formula & symmetry & case & functional & remark & result \\
\hline
TiPtSi2 & Pmn21 & - & HSE06 & - & DOS within ~0.2 eV of EF 0.284 states/eV per atom \\
NiGe₄ & No. 125 & - & LDA & doubtful & DOS within ~0.2 eV of EF 0.358 states/eV per atom \\
Ni₃Au₂CuSn₆ (11-20) & No. 162 & 3.5 Å film & r2SCAN & doubtful & DOS within ~0.2 eV of EF 0.611 states/eV per atom \\
MgScNi & No. 189 & - & HSE06 & - & DOS within ~0.2 eV of EF 0.685 states/eV per atom \\
dizirconium silicide (100) & No. 139 & 9.7 Å film & HSE06 & - & DOS within ~0.2 eV of EF 0.772 states/eV per atom \\
CuAl₂Se₄ (101) & No. 121 & 14.3 Å film & r2SCAN & - & DOS within ~0.2 eV of EF 0.700 states/eV per atom \\
TiVGe & P4/nmm & (001) surface, 21.0 Å film & PBEsol & - & DOS within ~0.2 eV of EF 0.853 states/eV per atom; spin polarization near the Fermi level 17.71 %; largest local magnetic moment (spin contribution) 0.515 μB \\
BaAuNiSn₂ (100) & No. 129 & 9.4 Å film & PBEsol & doubtful & DOS within ~0.2 eV of EF 0.718 states/eV per atom \\
In₄GaTe₅ & No. 71 & - & PBEsol & doubtful & DOS within ~0.2 eV of EF 0.455 states/eV per atom \\
WVO₄ (010) & No. 60 & 5.5 Å film & PBEsol & not the ground state & DOS within ~0.2 eV of EF 0.372 states/eV per atom; spin polarization near the Fermi level 95.19 %; largest local magnetic moment (spin contribution) 1.946 μB \\
WPt₅ (010) & No. 65 & 11.7 Å film & HSE06 & - & DOS within ~0.2 eV of EF 0.638 states/eV per atom \\
MgIr₄ & - & thin (110)-oriented layer, about 13 Å thick ({210} on the underlying cubic axes), with Ru for the outermost Ir & PBEsol & - & DOS within ~0.2 eV of EF 1.065 states/eV per atom \\
Co₂Pd₃Ni₂ (11-20) & No. 160 & 5.2 Å film & PBEsol & - & DOS within ~0.2 eV of EF 1.254 states/eV per atom; spin polarization near the Fermi level -77.05 %; largest local magnetic moment (spin contribution) 2.123 μB \\
TaWS₂Se₂ & No. 8 & - & rVV10 & - & DOS within ~0.2 eV of EF 0.498 states/eV per atom; Voigt–Reuss–Hill shear modulus 31.43 GPa; E_Hill 78.88 GPa; ν_VRH 0.255 \\
Sc₂PAs (11-20) & No. 166 & 7.5 Å film & SCAN+rVV10 & - & DOS within ~0.2 eV of EF 0.111 states/eV per atom \\
MgLaYAl (110) & No. 216 & 5.3 Å film & PBEsol & - & DOS within ~0.2 eV of EF 1.425 states/eV per atom \\
Hf₄ZrC₅ (110) & No. 87 & 10.3 Å film & PBEsol & - & DOS within ~0.2 eV of EF 0.157 states/eV per atom \\
Ti₄AuZnC₂ (11-20) & No. 187 & 6.1 Å film & HSE06 & - & DOS within ~0.2 eV of EF 0.423 states/eV per atom \\
Nb₅S₄ (101) & No. 87 & 12.5 Å film & r2SCAN & - & DOS within ~0.2 eV of EF 0.540 states/eV per atom \\
LaIrGe2 & Cmcm & - & HISS & - & DOS within ~0.2 eV of EF 0.387 states/eV per atom \\
V₈Sn (101) & No. 139 & 5.8 Å film & N12 & - & DOS within ~0.2 eV of EF 1.436 states/eV per atom \\
Ta₂NbO₆ (001) & No. 136 & 13.0 Å film & HSE06 & - & DOS within ~0.2 eV of EF 0.320 states/eV per atom \\
Sr₂Au₃Ag (010) & No. 8 & 9.4 Å film & r2SCAN & - & DOS within ~0.2 eV of EF 0.360 states/eV per atom \\
Hf₂S₃ & - & thin (010)-oriented layer, about 11 Å thick & r2SCAN & - & DOS within ~0.2 eV of EF 0.399 states/eV per atom \\